First-principles data

With HISS, we obtain for one H sitting in an O vacancy of amorphous In-Si oxide having In:Si = 5:1 (site-averaged) (remark: a learned potential made the glass; not checked against measurements) a reaction energy per H for filling the vacancy from H₂ gas (negative = favorable), charge state 0 when empty and +1 when filled, Fermi level at the CBM of -0.57 eV and a reaction energy per H for filling the vacancy from H₂ gas (negative = favorable), charge state +2 when empty and +1 when filled, Fermi level at the CBM of -0.54 eV.
Calculations on a doubly H-occupied O vacancy in amorphous indium gallium zinc oxide (In:Ga:Zn = 1:1:2) (site-averaged) with HSE06 (remark: a learned potential made the glass; not checked against measurements) yield a reaction energy per H for filling the vacancy from H₂ gas (negative = favorable), charge state +2 when empty and 0 when filled, Fermi level at the CBM of -0.14 eV.